Calculated properties

* orthorhombic HoMnO3 (Pnma, orthorhombic), element: O: harmonic phonons (r2SCAN, with PBEsol+U's Born charges) root-mean-square displacement of O along one axis at 0 K by r2SCAN 0.0541 Å, root-mean-square displacement of O along one axis at 298 K by r2SCAN 0.075 Å